DFT results

compound & symmetry & method & remark & total magnetic moment per atom [μB/atom] \\
\hline
PbHf2O5 & Cmmm & r²SCAN & - & 0.00 \\
Y2 Zn3 & Cmmm & r²SCAN & - & 0.00 \\
K2Ca2Si2O7 & P-31m & r²SCAN+rVV10 & - & 0.00 \\
MgCd4Se5 & P3m1 & r²SCAN & - & 0.00 \\
Ba3 O6 W1 & Fm-3m & r²SCAN+rVV10 & - & 0.00 \\
Br1 Gd1 Te1 & Pmmn & r²SCAN & - & 0.00 \\
In31 Ni1 S32 Te16 & Cm & r²SCAN+rVV10 & the magnetic order is undecided & 0.04 \\
C2 O4 Zn1 & P21/c & r²SCAN+rVV10 & - & 0.00 \\
Ga1 Nb1 O3 & C2/m & r²SCAN & - & 0.00 \\
Rh1 Y2 Zn1 & P21/m & r²SCAN & - & 0.00 \\
La16IrSi11 & P-4 & r²SCAN & - & 0.00 \\
TiFeB3 & Cmcm & r²SCAN & - & 0.00 \\
Cr1 La17 O36 Sc6 & P1 & r²SCAN & the magnetic order is undecided & 0.05 \\
Ca1 O4 Sr3 & Pm-3m & r²SCAN0 & - & 0.00 \\
Ba1 Hf4 N6 & P21/m & r²SCAN & - & 0.00 \\
C1 F1 O3 Tl3 & P63/m & r²SCAN & - & 0.00 \\
La1 Mn6 Sn6 & P6/mmm & r²SCAN & the magnetic order is undecided & 1.66 \\
NaAlTe2 & I-42d & HSE06 & - & 0.00 \\
Ag1 Pd2 Se3 & P-3m1 & r²SCAN+rVV10 & - & 0.00 \\
tetradymite-type Sb2Te2Se & - & optB86b-vdW & - & 0.00 \\
Se1 Te4 Y5 & I4/m & r²SCAN+rVV10 & - & 0.00 \\
Ga1 O3 Si1 & P1 & r²SCAN+rVV10 & - & 0.00 \\
C1 Fe2 La2 Si2 & C2/m & r²SCAN & - & 0.00 \\
Ag1 Cs1 O1 & I4/mmm & HSE06 & - & 0.00 \\